Relaxed structures from a DFT study of Co(iPr-amd)2 adsorbed on Co/Si-terminated CoSi(100) precovered with 0.6 iPr-amd per nm²

They can include metastable forms and reference structures, such as a clean host or a free molecule. Learned potentials proposed many of the starting structures, and made any amorphous part.

A slab (C24Co65H51N6Si64), relaxed in rev-vdW-DF2 with the first 64 atoms held:
210
Lattice="12.4992 0 0 0 12.4992 0 0 0 30" pbc="T T F"
Co 0 2.219 6
Co 6.25 2.219 6
Co 3.125 5.344 6
Co 9.374 5.344 6
Co 0 8.469 6
Co 6.25 8.469 6
Co 3.125 11.594 6
Co 9.374 11.594 6
Si 0.983 0 6.055
Si 7.232 0 6.055
Si 4.107 3.125 6.055
Si 10.357 3.125 6.055
Si 0.983 6.25 6.055
Si 7.232 6.25 6.055
Si 4.107 9.374 6.055
Si 10.357 9.374 6.055
Si 4.687 0.58 6.874
Si 10.937 0.58 6.874
Co 2.468 1.562 6.929
Co 8.718 1.562 6.929
Si 1.562 3.704 6.874
Si 7.812 3.704 6.874
Co 5.593 4.687 6.929
Co 11.842 4.687 6.929
Si 4.687 6.829 6.874
Si 10.937 6.829 6.874
Co 2.468 7.812 6.929
Co 8.718 7.812 6.929
Si 1.562 9.954 6.874
Si 7.812 9.954 6.874
Co 5.593 10.937 6.929
Co 11.842 10.937 6.929
Co 4.687 2.468 8.21
Co 10.937 2.468 8.21
Co 1.562 5.593 8.21
Co 7.812 5.593 8.21
Co 4.687 8.718 8.21
Co 10.937 8.718 8.21
Co 1.562 11.842 8.21
Co 7.812 11.842 8.21
Si 0.58 1.562 8.264
Si 6.829 1.562 8.264
Si 3.704 4.687 8.264
Si 9.954 4.687 8.264
Si 0.58 7.812 8.264
Si 6.829 7.812 8.264
Si 3.704 10.937 8.264
Si 9.954 10.937 8.264
Co 5.344 0 9.139
Co 11.594 0 9.139
Si 3.125 0.983 9.084
Si 9.374 0.983 9.084
Co 2.219 3.125 9.139
Co 8.469 3.125 9.139
Si 0 4.107 9.084
Si 6.25 4.107 9.084
Co 5.344 6.25 9.139
Co 11.594 6.25 9.139
Si 3.125 7.232 9.084
Si 9.374 7.232 9.084
Co 2.219 9.374 9.139
Co 8.469 9.374 9.139
Si 0 10.357 9.084
Si 6.25 10.357 9.084
Co 0.02 2.224 10.418
Co 6.261 2.218 10.431
Co 3.144 5.334 10.421
Co 9.394 5.343 10.427
Co 0.009 8.447 10.424
Co 6.269 8.481 10.431
Co 3.146 11.595 10.426
Co 9.382 11.601 10.421
Si 7.229 0.019 10.491
Si 4.109 3.11 10.509
Si 10.361 3.135 10.48
Si 0.983 6.248 10.483
Si 7.24 6.253 10.486
Si 4.111 9.383 10.487
Si 10.36 9.353 10.485
Si 0.992 12.493 10.481
Si 4.707 0.56 11.349
Si 10.949 0.574 11.274
Co 2.501 1.515 11.324
Co 8.705 1.576 11.342
Si 1.581 3.704 11.277
Si 7.828 3.687 11.322
Co 5.6 4.667 11.319
Co 11.849 4.699 11.337
Si 4.696 6.823 11.3
Co 2.479 7.784 11.291
Co 8.73 7.794 11.332
Si 1.566 9.931 11.289
Si 7.829 9.959 11.295
Co 11.861 10.897 11.277
Co 5.588 10.955 11.346
Si 10.943 6.804 11.354
Co 4.72 2.436 12.642
Co 10.982 2.481 12.579
Co 1.606 5.618 12.592
Co 7.869 5.597 12.592
Co 4.725 8.739 12.599
Co 10.956 8.688 12.61
Co 1.609 11.842 12.589
Co 7.84 11.877 12.607
Si 9.983 10.926 12.75
Si 0.605 1.541 12.774
Si 9.983 4.653 12.799
Si 0.561 7.742 12.843
Si 6.866 7.803 12.827
Si 3.712 10.912 12.85
Si 6.832 1.498 12.908
Si 3.741 4.671 12.874
Co 2.211 3.094 13.341
Si 9.48 0.925 13.412
Si 0.1 4.008 13.431
Si 6.329 4.047 13.413
Co 5.353 6.195 13.437
Si 3.207 7.204 13.422
Co 2.18 9.301 13.402
Co 8.479 9.35 13.439
Si 0.073 10.296 13.417
Si 6.351 10.288 13.418
Co 11.589 12.437 13.367
Si 3.167 0.926 13.586
Co 8.511 3.058 13.588
Si 9.385 7.178 13.563
Co 11.585 6.097 13.694
Co 5.308 12.325 13.715
H 0.839 0.95 15.151
H 1.857 5.403 15.207
H 8.518 9.977 15.193
H 5.367 6.23 15.331
H 10.332 9.876 15.285
N 2.869 0.939 15.395
N 9.111 3.717 15.441
Co 9.573 5.823 15.546
H 9.258 0.961 15.72
N 11.644 6.223 15.676
H 6.528 7.579 15.689
H 6.107 9.701 15.7
N 4.939 12.381 15.66
H 11.001 2.978 15.755
H 0.622 8.508 15.753
C 9.415 9.911 15.879
H 7.584 12.014 15.938
C 1.522 0.902 16.02
H 7.166 2.036 16.034
H 1.496 11.231 16.003
C 7.909 4.028 16.08
C 5.882 6.818 16.142
C 3.936 0.596 16.163
H 5.889 3.236 16.204
C 1.607 5.739 16.22
C 11.305 7.485 16.179
H 4.41 9.843 16.201
C 10.047 2.932 16.311
H 12.418 4.437 16.349
N 7.833 5.316 16.295
H 1.882 6.8 16.311
N 10.006 7.546 16.288
H 9.397 10.868 16.418
H 1.539 3.022 16.455
C 6.918 2.987 16.514
C 12.321 8.53 16.512
H 11.893 9.538 16.51
C 5.444 10.088 16.489
C 9.726 1.458 16.581
C 0.132 5.497 16.552
H 5.071 7.305 16.703
C 5.627 11.583 16.718
C 1.246 12.053 16.692
H 10.659 0.913 16.8
H 8.22 8.405 16.802
C 9.277 8.706 16.806
C 1.16 2.093 16.905
H 2.229 5.172 16.935
H 0.172 11.978 16.933
C 7.074 11.974 16.911
H 0.066 2.163 16.965
C 6.661 5.844 17.007
H 5.988 4.995 17.212
H 7.148 0.46 17.384
H 9.06 1.345 17.448
H 5.696 9.554 17.421
H 3.647 2.207 17.521
H 0.282 8.361 17.498
C 3.994 1.168 17.572
H 6.919 2.865 17.614
H 10.262 4.697 17.57
H 7.585 11.251 17.563
H 1.808 11.917 17.629
C 10.176 3.608 17.677
H 5.102 11.766 17.666
H 1.537 2.01 17.933
H 5.021 1.182 17.951
C 12.453 5.766 18.065
H 11.051 3.23 18.226
H 3.364 0.642 18.304
H 9.285 3.404 18.293
H 11.426 6.03 18.347
H 7.694 7.286 18.3
C 9.669 9.018 18.259
H 10.656 9.493 18.327
C 7.052 6.403 18.378
H 0.617 6.576 18.402
H 0.239 4.866 18.63
H 8.934 9.71 18.699
H 6.145 6.687 18.933
H 9.685 8.102 18.868
H 7.592 5.642 18.961

A slab (C24Co65H51N6Si64, net moment 1.6 μB), relaxed in rev-vdW-DF2 with the first 64 atoms held:
210
Lattice="12.4992 0 0 0 12.4992 0 0 0 30" pbc="T T F"
Co 0 2.219 6
Co 6.25 2.219 6
Co 3.125 5.344 6
Co 9.374 5.344 6
Co 0 8.469 6
Co 6.25 8.469 6
Co 3.125 11.594 6
Co 9.374 11.594 6
Si 0.983 0 6.055
Si 7.232 0 6.055
Si 4.107 3.125 6.055
Si 10.357 3.125 6.055
Si 0.983 6.25 6.055
Si 7.232 6.25 6.055
Si 4.107 9.374 6.055
Si 10.357 9.374 6.055
Si 4.687 0.58 6.874
Si 10.937 0.58 6.874
Co 2.468 1.562 6.929
Co 8.718 1.562 6.929
Si 1.562 3.704 6.874
Si 7.812 3.704 6.874
Co 5.593 4.687 6.929
Co 11.842 4.687 6.929
Si 4.687 6.829 6.874
Si 10.937 6.829 6.874
Co 2.468 7.812 6.929
Co 8.718 7.812 6.929
Si 1.562 9.954 6.874
Si 7.812 9.954 6.874
Co 5.593 10.937 6.929
Co 11.842 10.937 6.929
Co 4.687 2.468 8.21
Co 10.937 2.468 8.21
Co 1.562 5.593 8.21
Co 7.812 5.593 8.21
Co 4.687 8.718 8.21
Co 10.937 8.718 8.21
Co 1.562 11.842 8.21
Co 7.812 11.842 8.21
Si 0.58 1.562 8.264
Si 6.829 1.562 8.264
Si 3.704 4.687 8.264
Si 9.954 4.687 8.264
Si 0.58 7.812 8.264
Si 6.829 7.812 8.264
Si 3.704 10.937 8.264
Si 9.954 10.937 8.264
Co 5.344 0 9.139
Co 11.594 0 9.139
Si 3.125 0.983 9.084
Si 9.374 0.983 9.084
Co 2.219 3.125 9.139
Co 8.469 3.125 9.139
Si 0 4.107 9.084
Si 6.25 4.107 9.084
Co 5.344 6.25 9.139
Co 11.594 6.25 9.139
Si 3.125 7.232 9.084
Si 9.374 7.232 9.084
Co 2.219 9.374 9.139
Co 8.469 9.374 9.139
Si 0 10.357 9.084
Si 6.25 10.357 9.084
Co 0.016 2.211 10.415
Co 6.265 2.219 10.432
Co 3.144 5.33 10.418
Co 9.39 5.337 10.442
Co 0.006 8.454 10.423
Co 6.268 8.479 10.431
Co 3.147 11.597 10.427
Co 9.383 11.604 10.427
Si 7.233 0.022 10.504
Si 4.114 3.1 10.505
Si 10.36 3.113 10.473
Si 0.983 6.25 10.469
Si 7.236 6.256 10.484
Si 4.109 9.384 10.478
Si 10.361 9.368 10.483
Si 0.992 12.488 10.487
Si 10.939 0.561 11.297
Co 2.513 1.506 11.336
Si 1.58 3.693 11.26
Si 7.822 3.685 11.322
Co 5.593 4.669 11.319
Co 11.848 4.684 11.316
Si 4.696 6.822 11.298
Si 10.958 6.806 11.341
Co 2.466 7.794 11.274
Co 8.725 7.802 11.318
Si 1.553 9.936 11.295
Si 7.833 9.964 11.296
Co 11.852 10.903 11.3
Co 5.592 10.95 11.335
Si 4.722 0.558 11.354
Co 8.699 1.584 11.371
Co 10.977 2.46 12.585
Co 1.596 5.613 12.57
Co 7.822 5.575 12.593
Co 4.716 8.735 12.586
Co 10.965 8.711 12.6
Co 1.614 11.836 12.595
Co 7.849 11.877 12.625
Co 4.735 2.435 12.653
Si 9.983 4.589 12.748
Si 0.602 1.517 12.75
Si 3.717 4.659 12.826
Si 6.844 7.775 12.844
Si 3.71 10.909 12.829
Si 9.983 10.929 12.825
Si 0.557 7.744 12.852
Si 6.856 1.493 12.971
Co 2.206 3.082 13.327
Si 0.107 3.99 13.384
Si 6.301 4.044 13.407
Si 3.171 7.218 13.375
Co 2.171 9.306 13.405
Co 8.466 9.336 13.438
Si 6.348 10.271 13.394
Co 11.585 12.443 13.413
Si 9.462 0.95 13.477
Co 5.301 6.176 13.456
Si 9.405 7.224 13.454
Si 0.072 10.305 13.465
Si 3.235 0.944 13.602
Co 11.625 6.062 13.634
Co 8.482 3.087 13.697
Co 5.317 12.289 13.72
Co 9.363 5.403 14.826
H 1.746 2.458 15.222
H 1.949 5.717 15.166
H 4.718 5.829 15.175
H 8.296 9.637 15.276
N 2.831 0.73 15.361
H 10.086 9.333 15.435
H 0.202 0.319 15.58
N 8.629 3.649 15.614
N 11.656 5.939 15.604
H 6.09 9.32 15.608
N 4.769 11.993 15.66
H 7.476 11.692 15.838
H 9.41 0.949 15.936
H 5.485 2.718 15.942
H 5.766 7.157 15.883
C 1.881 1.662 16.006
H 6.941 1.737 15.956
H 0.222 4.223 15.964
C 9.134 9.338 15.975
C 5.045 6.365 16.112
H 12.484 8.51 16.124
H 4.402 9.354 16.123
C 3.573 12.368 16.094
H 12.241 1.937 16.152
H 10.574 3.243 16.191
C 7.332 3.838 16.181
C 1.627 5.799 16.212
N 9.714 6.917 16.152
C 0.472 1.126 16.287
C 11.015 6.979 16.251
H 7.824 7.65 16.298
C 6.476 2.614 16.413
C 0.215 5.248 16.39
C 5.419 9.664 16.41
N 6.997 5.042 16.484
H 4.129 6.813 16.524
H 1.693 6.857 16.512
C 9.575 3.037 16.615
C 8.822 7.978 16.629
C 5.515 11.167 16.646
H 9.171 10.169 16.694
H 2.332 5.223 16.834
C 6.94 11.666 16.798
C 9.466 1.532 16.868
H 3.455 2.828 16.947
C 11.818 8.08 16.894
H 5.021 4.428 17.035
C 5.676 5.321 17.022
H 6.927 0.175 17.218
C 2.49 2.373 17.214
H 0.357 0.744 17.314
H 11.204 8.886 17.304
H 5.708 9.128 17.33
H 3.048 10.675 17.314
C 2.929 11.768 17.333
H 1.858 11.976 17.335
H 10.358 1.194 17.418
H 8.592 1.291 17.486
H 6.317 2.437 17.492
H 7.482 11.02 17.503
H 1.816 3.168 17.554
H 5.061 11.347 17.63
H 12.456 7.691 17.7
H 9.423 4.834 17.853
C 12.4 5.138 17.901
C 9.43 3.743 17.97
H 2.645 1.693 18.064
H 11.361 5.396 18.128
C 8.778 8.029 18.163
H 0.066 4.111 18.261
H 3.355 12.134 18.279
H 8.484 3.45 18.454
H 0.552 5.794 18.497
C 5.788 5.831 18.462
H 6.354 6.771 18.5
H 7.961 8.691 18.491
H 10.247 3.444 18.641
H 8.59 7.024 18.565
H 9.712 8.407 18.601
H 4.784 6.013 18.876
H 6.299 5.096 19.102

A slab (C24Co65H51N6Si64), relaxed in rev-vdW-DF2 with the first 64 atoms held:
210
Lattice="12.4992 0 0 0 12.4992 0 0 0 30" pbc="T T F"
Co 0 2.219 6
Co 6.25 2.219 6
Co 3.125 5.344 6
Co 9.374 5.344 6
Co 0 8.469 6
Co 6.25 8.469 6
Co 3.125 11.594 6
Co 9.374 11.594 6
Si 0.983 0 6.055
Si 7.232 0 6.055
Si 4.107 3.125 6.055
Si 10.357 3.125 6.055
Si 0.983 6.25 6.055
Si 7.232 6.25 6.055
Si 4.107 9.374 6.055
Si 10.357 9.374 6.055
Si 4.687 0.58 6.874
Si 10.937 0.58 6.874
Co 2.468 1.562 6.929
Co 8.718 1.562 6.929
Si 1.562 3.704 6.874
Si 7.812 3.704 6.874
Co 5.593 4.687 6.929
Co 11.842 4.687 6.929
Si 4.687 6.829 6.874
Si 10.937 6.829 6.874
Co 2.468 7.812 6.929
Co 8.718 7.812 6.929
Si 1.562 9.954 6.874
Si 7.812 9.954 6.874
Co 5.593 10.937 6.929
Co 11.842 10.937 6.929
Co 4.687 2.468 8.21
Co 10.937 2.468 8.21
Co 1.562 5.593 8.21
Co 7.812 5.593 8.21
Co 4.687 8.718 8.21
Co 10.937 8.718 8.21
Co 1.562 11.842 8.21
Co 7.812 11.842 8.21
Si 0.58 1.562 8.264
Si 6.829 1.562 8.264
Si 3.704 4.687 8.264
Si 9.954 4.687 8.264
Si 0.58 7.812 8.264
Si 6.829 7.812 8.264
Si 3.704 10.937 8.264
Si 9.954 10.937 8.264
Co 5.344 0 9.139
Co 11.594 0 9.139
Si 3.125 0.983 9.084
Si 9.374 0.983 9.084
Co 2.219 3.125 9.139
Co 8.469 3.125 9.139
Si 0 4.107 9.084
Si 6.25 4.107 9.084
Co 5.344 6.25 9.139
Co 11.594 6.25 9.139
Si 3.125 7.232 9.084
Si 9.374 7.232 9.084
Co 2.219 9.374 9.139
Co 8.469 9.374 9.139
Si 0 10.357 9.084
Si 6.25 10.357 9.084
Co 0.018 2.22 10.418
Co 6.26 2.218 10.43
Co 3.143 5.335 10.421
Co 9.392 5.342 10.426
Co 0.008 8.451 10.425
Co 6.269 8.48 10.431
Co 3.147 11.598 10.43
Co 9.384 11.602 10.421
Si 7.231 0.018 10.489
Si 4.11 3.112 10.506
Si 10.36 3.132 10.478
Si 0.982 6.253 10.48
Si 7.24 6.253 10.484
Si 4.11 9.382 10.485
Si 10.36 9.355 10.488
Si 0.993 12.494 10.489
Si 4.714 0.563 11.348
Si 10.952 0.572 11.28
Co 2.502 1.517 11.338
Co 8.705 1.573 11.344
Si 1.573 3.708 11.268
Si 7.83 3.686 11.317
Co 5.599 4.672 11.319
Co 11.842 4.705 11.327
Si 4.698 6.822 11.303
Co 2.477 7.788 11.292
Co 8.731 7.793 11.33
Si 1.562 9.935 11.293
Si 7.833 9.957 11.292
Co 11.861 10.897 11.285
Co 5.592 10.953 11.341
Si 10.939 6.809 11.352
Co 4.732 2.448 12.642
Co 10.976 2.483 12.579
Co 1.601 5.622 12.588
Co 7.867 5.598 12.588
Co 4.725 8.736 12.597
Co 10.957 8.69 12.615
Co 1.615 11.842 12.598
Co 7.844 11.872 12.605
Si 0.598 1.534 12.779
Si 9.978 4.654 12.796
Si 0.559 7.746 12.846
Si 6.866 7.795 12.827
Si 3.713 10.912 12.827
Si 9.987 10.923 12.759
Si 6.837 1.488 12.914
Si 3.734 4.674 12.869
Co 2.192 3.108 13.333
Si 9.479 0.924 13.417
Si 0.08 4.021 13.409
Si 6.336 4.042 13.399
Co 5.35 6.184 13.449
Si 3.203 7.208 13.417
Co 2.182 9.304 13.406
Co 8.479 9.345 13.433
Si 0.079 10.304 13.438
Si 6.356 10.273 13.407
Co 11.589 12.439 13.384
Si 3.227 0.97 13.585
Co 8.504 3.057 13.584
Si 9.383 7.177 13.564
Co 11.574 6.101 13.695
Co 5.321 12.307 13.713
H 1.745 2.498 15.236
H 1.876 5.416 15.191
H 8.542 9.993 15.184
N 2.822 0.753 15.335
H 5.298 5.947 15.304
N 9.069 3.701 15.444
H 10.344 9.916 15.355
Co 9.545 5.799 15.548
H 6.319 7.438 15.607
H 9.15 0.922 15.735
H 10.922 2.871 15.741
N 11.633 6.203 15.685
H 0.54 8.581 15.746
H 6.318 9.518 15.735
N 4.772 12.041 15.655
H 0.126 0.662 15.811
H 7.434 11.954 15.841
C 9.403 9.911 15.91
C 1.995 1.753 16.041
H 7.1 2.034 15.969
H 5.835 3.239 16.139
C 7.865 4.014 16.078
C 5.738 6.64 16.081
C 3.552 12.362 16.053
C 1.609 5.799 16.183
H 1.813 6.879 16.198
C 11.283 7.46 16.192
H 4.617 9.398 16.202
C 9.978 2.883 16.312
H 12.475 4.421 16.31
N 7.796 5.298 16.318
N 9.982 7.523 16.272
C 6.852 2.974 16.468
C 0.151 5.488 16.534
C 5.591 9.808 16.51
H 9.339 10.845 16.485
C 0.645 1.275 16.569
C 9.576 1.435 16.61
H 3.661 3.02 16.614
H 4.875 7.075 16.607
C 12.285 8.512 16.55
H 8.181 8.368 16.722
H 11.827 9.501 16.657
C 5.547 11.315 16.692
H 0.026 2.158 16.778
C 9.235 8.671 16.787
C 6.925 11.934 16.816
H 10.467 0.868 16.919
H 2.271 5.325 16.926
H 1.806 11.501 16.903
C 6.598 5.798 17.011
C 2.809 2.512 17.091
H 6.834 0.461 17.186
C 2.846 11.667 17.207
H 5.997 4.919 17.294
H 8.844 1.382 17.428
H 3.284 10.686 17.416
H 0.723 0.703 17.505
H 10.298 4.652 17.538
H 0.313 8.28 17.488
H 5.902 9.327 17.452
H 7.53 11.366 17.537
H 6.825 2.822 17.564
H 2.181 3.27 17.581
C 10.167 3.571 17.665
H 5.061 11.512 17.66
H 3.197 1.845 17.875
C 12.476 5.72 18.054
H 2.841 12.245 18.145
H 11.037 3.16 18.199
H 7.422 7.462 18.187
H 9.282 3.418 18.305
H 11.449 5.978 18.343
C 6.939 6.492 18.331
C 9.56 8.936 18.265
H 0.639 6.523 18.409
H 10.548 9.397 18.394
H 0.261 4.809 18.602
H 8.812 9.624 18.691
H 9.538 8.001 18.845
H 7.609 5.859 18.934
H 6.013 6.658 18.903

A slab (C24Co65H51N6Si64, net moment 1.6 μB), relaxed in rev-vdW-DF2 with the first 64 atoms held:
210
Lattice="12.4992 0 0 0 12.4992 0 0 0 30" pbc="T T F"
Co 0 2.219 6
Co 6.25 2.219 6
Co 3.125 5.344 6
Co 9.374 5.344 6
Co 0 8.469 6
Co 6.25 8.469 6
Co 3.125 11.594 6
Co 9.374 11.594 6
Si 0.983 0 6.055
Si 7.232 0 6.055
Si 4.107 3.125 6.055
Si 10.357 3.125 6.055
Si 0.983 6.25 6.055
Si 7.232 6.25 6.055
Si 4.107 9.374 6.055
Si 10.357 9.374 6.055
Si 4.687 0.58 6.874
Si 10.937 0.58 6.874
Co 2.468 1.562 6.929
Co 8.718 1.562 6.929
Si 1.562 3.704 6.874
Si 7.812 3.704 6.874
Co 5.593 4.687 6.929
Co 11.842 4.687 6.929
Si 4.687 6.829 6.874
Si 10.937 6.829 6.874
Co 2.468 7.812 6.929
Co 8.718 7.812 6.929
Si 1.562 9.954 6.874
Si 7.812 9.954 6.874
Co 5.593 10.937 6.929
Co 11.842 10.937 6.929
Co 4.687 2.468 8.21
Co 10.937 2.468 8.21
Co 1.562 5.593 8.21
Co 7.812 5.593 8.21
Co 4.687 8.718 8.21
Co 10.937 8.718 8.21
Co 1.562 11.842 8.21
Co 7.812 11.842 8.21
Si 0.58 1.562 8.264
Si 6.829 1.562 8.264
Si 3.704 4.687 8.264
Si 9.954 4.687 8.264
Si 0.58 7.812 8.264
Si 6.829 7.812 8.264
Si 3.704 10.937 8.264
Si 9.954 10.937 8.264
Co 5.344 0 9.139
Co 11.594 0 9.139
Si 3.125 0.983 9.084
Si 9.374 0.983 9.084
Co 2.219 3.125 9.139
Co 8.469 3.125 9.139
Si 0 4.107 9.084
Si 6.25 4.107 9.084
Co 5.344 6.25 9.139
Co 11.594 6.25 9.139
Si 3.125 7.232 9.084
Si 9.374 7.232 9.084
Co 2.219 9.374 9.139
Co 8.469 9.374 9.139
Si 0 10.357 9.084
Si 6.25 10.357 9.084
Co 0.022 2.217 10.419
Co 6.265 2.217 10.431
Co 3.145 5.33 10.416
Co 9.392 5.337 10.442
Co 0.007 8.453 10.422
Co 6.269 8.478 10.43
Co 3.144 11.601 10.431
Co 9.383 11.604 10.425
Si 7.232 0.023 10.501
Si 4.117 3.097 10.505
Si 10.363 3.116 10.474
Si 0.984 6.248 10.466
Si 7.238 6.254 10.484
Si 4.109 9.385 10.476
Si 10.361 9.369 10.48
Si 0.992 12.495 10.494
Si 10.945 0.563 11.293
Si 1.587 3.69 11.277
Si 7.826 3.683 11.321
Co 5.599 4.666 11.315
Co 11.847 4.69 11.319
Si 4.7 6.822 11.295
Si 10.957 6.808 11.34
Co 2.467 7.793 11.271
Co 8.725 7.804 11.316
Si 1.553 9.939 11.293
Si 7.834 9.966 11.291
Co 11.855 10.902 11.296
Co 5.59 10.95 11.331
Si 4.714 0.556 11.363
Co 2.506 1.522 11.35
Co 8.704 1.582 11.365
Co 10.984 2.462 12.584
Co 1.598 5.614 12.564
Co 7.824 5.57 12.596
Co 4.717 8.736 12.583
Co 10.967 8.71 12.596
Co 1.61 11.839 12.604
Co 7.849 11.877 12.62
Co 4.735 2.426 12.655
Si 0.615 1.522 12.79
Si 9.989 4.596 12.761
Si 3.72 4.662 12.794
Si 0.56 7.746 12.842
Si 6.844 7.773 12.836
Si 3.705 10.913 12.822
Si 9.983 10.93 12.816
Si 6.85 1.487 12.963
Co 2.215 3.094 13.384
Si 0.098 4.003 13.386
Si 6.302 4.035 13.406
Si 3.178 7.215 13.365
Co 2.173 9.305 13.4
Co 8.464 9.342 13.433
Si 6.347 10.27 13.383
Co 11.585 12.439 13.4
Si 9.469 0.944 13.464
Co 5.302 6.172 13.455
Si 9.403 7.235 13.454
Si 0.073 10.305 13.464
Si 3.197 0.954 13.648
Co 8.483 3.074 13.674
Co 11.631 6.068 13.653
Co 5.314 12.283 13.717
Co 9.32 5.429 14.824
H 2.053 3.456 15.176
H 4.732 5.812 15.176
H 2.101 5.859 15.21
H 8.264 9.665 15.262
N 2.829 0.647 15.418
H 0.107 1.758 15.402
H 10.052 9.347 15.394
N 8.691 3.621 15.586
N 11.727 6.074 15.618
H 6.192 9.277 15.591
N 4.802 11.918 15.649
H 5.867 7.1 15.821
H 9.403 0.904 15.903
C 9.109 9.357 15.948
H 7.51 11.714 15.857
H 7.051 1.696 16.007
H 5.584 2.652 15.998
H 3.636 3.043 15.961
H 10.655 3.17 16.049
H 0.373 4.437 16.009
C 2.548 2.984 16.075
C 5.122 6.345 16.092
N 9.717 6.948 16.135
H 12.324 8.728 16.096
H 4.502 9.273 16.087
C 3.596 12.24 16.082
C 7.414 3.8 16.185
C 1.7 6.105 16.203
C 11.016 7.064 16.249
C 0.569 1.407 16.335
C 2.088 1.558 16.324
H 1.654 7.202 16.281
H 7.814 7.655 16.255
C 0.327 5.467 16.406
C 5.507 9.602 16.388
H 0.27 0.357 16.473
C 6.58 2.572 16.457
C 9.678 2.998 16.533
N 7.069 5.01 16.458
H 4.248 6.843 16.533
C 8.802 7.995 16.601
C 5.562 11.103 16.636
H 9.165 10.188 16.665
C 9.544 1.499 16.819
C 6.965 11.653 16.811
H 2.242 3.632 16.908
C 11.753 8.214 16.892
H 5.094 4.399 17.003
C 5.748 5.292 16.997
H 2.405 5.739 16.965
H 6.91 0.156 17.246
H 0.151 2 17.166
H 1.857 11.694 17.229
H 10.466 1.141 17.302
H 2.438 1.328 17.343
H 5.796 9.066 17.307
H 3.152 10.494 17.277
C 2.944 11.572 17.288
H 11.102 8.949 17.37
H 8.712 1.29 17.504
H 6.44 2.413 17.541
H 7.523 11.019 17.514
H 12.479 7.865 17.635
H 5.09 11.264 17.615
H 9.625 4.819 17.738
C 9.624 3.731 17.88
C 0.056 5.355 17.924
C 8.733 8.04 18.134
H 11.489 5.391 18.164
H 0.453 4.399 18.303
H 3.282 11.967 18.259
H 8.705 3.463 18.425
C 5.852 5.787 18.443
H 10.476 3.434 18.508
H 0.561 6.15 18.492
H 6.402 6.735 18.494
H 8.575 7.027 18.528
H 7.891 8.673 18.455
H 9.646 8.446 18.591
H 4.845 5.947 18.859
H 6.375 5.051 19.073
